Sn3Se2S (space group Immm) | r2SCAN+rVV10 | sulfur 3p band centre (filled states only, Fermi level at zero): -3.89 eV
orthorhombic Ba₂UTiTe₇ (space group No. 62) | r2SCAN+rVV10 | titanium 3d band centre (filled states only, Fermi level at zero): -2.32 eV | n(Te 5s) per atom summed over filled states: 1.8 | tellurium 5s band centre (filled states only, Fermi level at zero): -10.99 eV | n(Te 5p) per atom summed over filled states: 4.6 | tellurium 5p band centre (filled states only, Fermi level at zero): -2.58 eV